* α-cristobalite SiO2(101) with 4.9 single silanols per nm², reaction O-Si(SiCl3)(OH)2* + H2O → O-Si(OH)3* + SiHCl3 (co-reactant's ligand exchange; following O-H* + Si2Cl6 → O-Si(SiCl3)Cl2* + HCl and then O-Si(SiCl3)Cl2* + H2O → O-Si(SiCl3)Cl(OH)* + HCl and then O-Si(SiCl3)Cl(OH)* + H2O → O-Si(SiCl3)(OH)2* + HCl; the grafted Si is bonded to one O of the surface; SiCl3 = trichlorosilyl), 1.63 nm² cell: transition-state theory on RPBE//r²SCAN+rVV10 (remark: r2SCAN+rVV10 missed its lab check on barriers; a higher saddle may lie on the way) log10(r/s⁻¹) per free site from the gas at 1 Torr and 100 °C -15.0, log10(r/s⁻¹) per free site from the gas at 1 Torr and 200 °C -11.6, log10(r/s⁻¹) per free site from the gas at 1 Torr and 300 °C -9.4, log10(r/s⁻¹) per free site from the gas at 1 Torr and 400 °C -7.8, base-10 log of the elementary-step rate constant, in s⁻¹, from the adsorbed initial state at 100 °C -9.7, base-10 log of the elementary-step rate constant, in s⁻¹, from the adsorbed initial state at 200 °C -5.2
* mono-F-terminated Si(111), one F per top-layer Si, etch step (*Si)SiF3 + Br(g) → *Si• + SiBrF3(g) (Br• breaking the last Si-Si back bond; once the site has reacted with 2 F2), simulation cell with a 1.15 nm² cross-section parallel to the surface: transition-state theory on HSE06-D3(BJ)//r²SCAN+rVV10 (remark: this method missed its lab check on barriers; an adsorbed atom starts beneath the surface; its electronic state is in doubt; semilocal DFT tends to lower or remove radicals' barriers; without the halogen atom's spin-orbit coupling) log10(rate/s⁻¹) per free site, from the gas at 1 Torr and 25 °C -2.6, log10(rate/s⁻¹) per free site, from the gas at 1 Torr and 250 °C 0.2, log10(rate/s⁻¹) per free site, from the gas at 1 Torr and 600 °C 1.8
* (111) surface of germanium with every outermost atom terminated by a single hydrogen atom, etch step (*Ge)SiH(OH)2 + HCl(g) → *GeH + SiHCl(OH)2(g) (HCl breaking the last Si-Ge back bond), computational cell spanning 1.25 nm² in the surface plane: transition-state theory on HSE06-D3(BJ)//r²SCAN+rVV10 (remark: r2SCAN+rVV10 missed its lab check on barriers) log10(r/s⁻¹) for barrier crossing per vacant site from the gas at 1 Torr and 25 °C -13.4, log10(r/s⁻¹) for barrier crossing per vacant site from the gas at 1 Torr and 250 °C -6.8, log10(r/s⁻¹) for barrier crossing per vacant site from the gas at 1 Torr and 600 °C -3.2, log base 10 of the per-second reaction rate constant of the adsorbed species at 25 °C -8.6, log base 10 of the per-second reaction rate constant of the adsorbed species at 250 °C 0.2, log base 10 of the per-second reaction rate constant of the adsorbed species at 600 °C 4.8